DFT results

| Compound | Space group | Case | Theory | Unit-cell parameter a [Å] | b [Å] | Lattice parameter c [Å] | Crystal density [g cm⁻³] | Mean nearest-neighbour (NN) spacing [Å] | Minimum distance from W to its nearest neighbors [Å] |
|---|---|---|---|---|---|---|---|---|---|
| CuGaW2O8 | P2, no. 3 | ε_biax = -1.5% in the (001) plane | PBEsol | 4.529 | 5.550 | 4.986 | 8.332 | 1.877 | 1.808 |